DFT (r2SCAN) run on Zr4CoAg [P4/mmm], (110) surface, 4.5 Å film (remark: doubtful) finished: workfunction = 3.67 eV
DFT (PBEsol) run on Au4HfSc [#123] finished: lowest q = 0 optical phonon frequency ν_opt (minus sign if imaginary) = 64.55 1/cm
DFT (PBEsol) run on BiCdKCl6 [#149], neutral Cl self-interstitial (Cl_i), 27-atom simulation cell finished: net magnetic moment of the simulation cell (spin only) = 1 μB, largest on-site spin moment = 0.448 μB
hybrid DFT (HSE06) run on ordered Ba0.25Sr0.75Si2 [#164] finished: calculated band gap = 0.00 eV
hybrid DFT (HSE06) run on In4Rh2Ir [#166], (10-11)-oriented surface, film thickness 7.7 Å finished: workfunction = 3.99 eV
DFT (PBEsol) run on GaFe2Sr3O9 [#164], neutral Sr monovacancy (V_Sr) (site 1 of 2), 45-atom simulation cell finished: density of states N(E) averaged over approximately EF ± 0.4 eV = 0.271 states/eV per atom, spin polarization near the Fermi level = -27.65 %, net magnetic moment of the simulation cell (spin only) = 18.86 μB, largest on-site spin moment = 2.318 μB
hybrid DFT (HSE06) run on Co2CaB2N [#139], (1 0 0)-oriented surface, film thickness 3.4 Å (remark: doubtful: it includes the strain energy of another functional's geometry) finished: surface formation energy = 1.50 J/m^2
r2SCAN+D3(BJ) run on ordered In0.125Ga0.375Al0.5Se [#156], substitutional Fe on the Ga site (Fe_Ga) (site 3 of 3), 1 of 9 replaced finished: unit-cell parameter a = 3.788 Å, lattice parameter c = 32.41 Å, average of the 4 shortest interatomic distances from the doping site = 2.405 Å, change in average atomic volume = -0.318 %
DFT (PBEsol) run on Ag2BaO2 [#141] finished: mean atomic volume = 18.1 Å³/atom
DFT (PBEsol) run on Ag3Sc2 [#139] finished: density of states N(E) averaged over approximately EF ± 0.4 eV = 0.695 states/eV per atom
hybrid DFT (HSE06) run on IrCuLaGe2 [#119], (1 0 0)-oriented surface, film thickness 4.2 Å finished: density of states N(E) averaged over approximately EF ± 0.2 eV = 0.442 states/eV per atom
PBEsol+SOC run on AgDyTe2 [#113] finished: density of states N(E) averaged over approximately EF ± 0.2 eV = 2.055 states/eV per atom, largest on-site spin moment = 4.556 μB, magnitude of the largest atomic orbital magnetic moment = 3.220 μB